OsO4 + SiH4 → OsO2(SiH3O)(OH) (addition, gas phase) by ωB97M-V//ωB97X-D3(BJ) (remark: not checked against measurements) => ΔH‡(298 K) relative to separated reactants on the singlet surface 72.0 kJ mol⁻¹
gas-phase ligand exchange Si(CH3)3(N(CH3)2) + AlH3 → SiH(CH3)3 + AlH2(N(CH3)2) by ωB97M-V//ωB97X-D3(BJ) (remark: not checked against measurements) => ΔH‡(298 K) relative to separated reactants on the singlet surface -15.8 kJ mol⁻¹
gas-phase protolysis Mo(CH2CHCH2)Cp(CO)2 + CH3OH → Mo(CH2CHCH2)(CH3O)(CO)2 + CpH by PBE0-D3(BJ)//ωB97X-D3(BJ) (remark: the same calculation in ωB97M-V missed its lab check on activation energies; the saddle lies below the separated products; part of the path wasn't followed, so the barrier may be higher) => ΔH‡(298 K) relative to separated reactants on the singlet surface 138.3 kJ mol⁻¹
gas-phase reaction Al(CH3CH(CH2)CH3)Br2 → AlHBr2 + CH3C(CH2)CH3 by ωB97M-V//PBE0-D3(BJ) (remark: this method missed its lab check on main-group barriers) => transition-state enthalpy relative to reactants at 298 K, one step 115.2 kJ mol⁻¹
the gas-phase abstraction WO2Cl2 + SiH3 → WO2Cl + SiH3Cl by CCSD(T)//ωB97X-D3(BJ) (remark: the same calculation in ωB97M-V missed its lab check on activation energies; strong spin-orbit coupling is left out; its basis overbinds saddles with such heavy atoms, so the barrier is probably too low) => activation enthalpy at 298 K relative to the separated reactants on the doublet surface -6.1 kJ mol⁻¹
homogeneous gas-phase protolytic reaction between TiF4 and N2H4 producing Ti(NH2NH)F3 and HF by PW6B95-D3(BJ)//ωB97X-D3(BJ) (remark: the same calculation in ωB97M-V missed its lab check on activation energies; the saddle lies below the separated products) => ΔH‡(298 K) relative to separated reactants on the singlet surface 31.9 kJ mol⁻¹
the gas-phase reaction SiH3(NEt2) → SiH(NEt2) + H2 by ωB97M-V//PBE0-D3(BJ) (remark: this method missed its lab check) => HTS − H_reactants at 298 K, single step 250.2 kJ mol⁻¹, Gibbs free energy of activation at 298 K and 1 bar (one step) 251 kJ mol⁻¹, Gibbs free energy of activation at 500 K and 1 bar (one step) 251 kJ mol⁻¹, Gibbs free energy of activation at 700 K and 1 bar (one step) 251 kJ mol⁻¹
gas-phase reaction Ga(Me-amd) + H2O → Ga(OH) + HMe-amd, Me-amd: N,N'-dimethylacetamidinato by PBE0-D3(BJ) (remark: not checked against measurements; the saddle lies below the separated products; the reactants first form a complex; the barrier from the reactants' complex may be much higher) => enthalpy of activation at 298 K (one step, relative to separated reactants) -25.3 kJ mol⁻¹, ΔS^‡ of the elementary step at 298 K and 1 bar, vs. separated reactants -166 J/(mol K)
the gas-phase ligand exchange MoO2F2 + SiH2Cl2 → MoH(O)2F + SiHCl2F by PBE0-D3(BJ)//ωB97X-D3(BJ) (remark: not checked against measurements) => ΔH‡(298 K) relative to separated reactants on the singlet surface 63.0 kJ mol⁻¹
gas-phase reaction SiH3(GeH3) → SiH2 + GeH4 by PBE0-D3(BJ)//ωB97M-V (remark: the same calculation in ωB97M-V missed its lab check; the saddle lies below the separated products) => HTS − H_reactants at 298 K, single step 193.1 kJ mol⁻¹
gas-phase reaction BiH2(OiPr) → BiH + iPrOH by ωB97M(2)//PBE0-D3(BJ) (remark: not checked against measurements; the products need a change of spin) => HTS − H_reactants at 298 K, single step 145.5 kJ mol⁻¹
gas-phase reaction SiMe2(OMe)2 + NH3 → SiMe2(NH2)(OMe) + MeOH by ωB97M(2)//PBE0-D3(BJ) (remark: not checked against measurements; the barrier from the reactants' complex may be much higher) => enthalpy of activation at 298 K (one step, relative to separated reactants) 132.9 kJ mol⁻¹
the gas-phase reaction AlH(CH3)2 → Al(CH3) + CH4 by r²SCAN-D4//PBE0-D3(BJ) (remark: the same calculation in ωB97M-V missed its lab check on main-group barriers) => transition-state enthalpy relative to reactants at 298 K, one step 287.8 kJ mol⁻¹
the gas-phase reaction RuCp(dmpd) + H2 → Ru(dmpd)H + CpH, dmpd: 2,4-dimethylpentadienyl by CCSD(T)//PBE0-D3(BJ) (remark: not checked against measurements; the saddle lies below the separated products; oxidative addition wasn't searched) => enthalpy of activation at 298 K (one step, relative to separated reactants) 188.9 kJ mol⁻¹
the gas-phase oxidative addition RhCp + CH3OH → RhH(CH3O)Cp by CCSD(T)//ωB97X-D3(BJ) (remark: the same calculation in ωB97M-V missed its lab check on activation energies; its basis overbinds saddles with such heavy atoms, so the barrier is probably too low) => ΔH‡(298 K) relative to separated reactants on the singlet surface -25.5 kJ mol⁻¹
the gas-phase reaction GeBr4 + H2S → GeBr3(SH) + HBr by ωB97M(2)//PBE0-D3(BJ) (remark: not checked against measurements; the barrier from the reactants' complex may be much higher) => enthalpy of activation at 298 K (one step, relative to separated reactants) 137.7 kJ mol⁻¹
gas-phase abstraction Ir(EtCp)(cod) + OH → Ir(cyclo[CH2CH2CHCHCH2CHCHCH])(EtCp) + H2O, cod: 1,5-cyclooctadiene by ωB97M-V//ωB97X-D3(BJ) (remark: this method missed its lab check on activation energies) => activation enthalpy at 298 K relative to the separated reactants on the doublet surface -18.2 kJ mol⁻¹
gas-phase reaction Ge(OEt)4 + H2S → Ge(OEt)3(SH) + EtOH by r²SCAN-D4//PBE0-D3(BJ) (remark: not checked against measurements; the barrier from the reactants' complex may be much higher) => enthalpy of activation at 298 K (one step, relative to separated reactants) 53.3 kJ mol⁻¹
the gas-phase reaction SiH2I2 + NH3 → SiHI2(NH2) + H2 by CCSD(T)//PBE0-D3(BJ) (remark: not checked against measurements; the barrier from the reactants' complex may be much higher) => enthalpy of activation at 298 K (one step, relative to separated reactants) 151.9 kJ mol⁻¹
gas-phase ligand exchange Ru(Me-amd)2(CO)2 + SiH2Cl2 → Ru(Me-amd)Cl(CO)2 + SiH2ClN(C(CH3)(NCH3))(CH3), Me-amd: N,N'-dimethylacetamidinate by r²SCAN-D4//ωB97X-D3(BJ) (remark: not checked against measurements; the saddle lies below the separated products) => ΔH‡(298 K) relative to separated reactants on the singlet surface 12.6 kJ mol⁻¹
gas-phase reaction BCl2(OMe) → BHCl2 + HCHO by ωB97M-V//PBE0-D3(BJ) (remark: not checked against measurements) => HTS − H_reactants at 298 K, single step 277.7 kJ mol⁻¹, Gibbs free energy of activation at 298 K and 1 bar (one step) 279 kJ mol⁻¹, Gibbs free energy of activation at 500 K and 1 bar (one step) 280 kJ mol⁻¹, Gibbs free energy of activation at 700 K and 1 bar (one step) 280 kJ mol⁻¹
gas-phase reaction SiH3OCH(CH3)2 → CH3C(CH3)O + SiH4 by r²SCAN+rVV10//PBE0-D3(BJ) (remark: the same calculation in ωB97M-V missed its lab check on main-group barriers) => transition-state enthalpy relative to reactants at 298 K, one step 262.6 kJ mol⁻¹
gas-phase reaction Al(dmap)I2 → Al(CH3N(CH2)CH3)I2 + CH3CHO, dmap: 1-dimethylamino-2-propoxide by r²SCAN-D4//PBE0-D3(BJ) (remark: the same calculation in ωB97M-V missed its lab check on main-group barriers; the saddle lies below the separated products) => transition-state enthalpy relative to reactants at 298 K, one step 245.3 kJ mol⁻¹
gas-phase reaction In(iBu)3 → InH(iBu)2 + Me2C=CH2 by r²SCAN-D4//PBE0-D3(BJ) (remark: not checked against measurements) => HTS − H_reactants at 298 K, single step 107.0 kJ mol⁻¹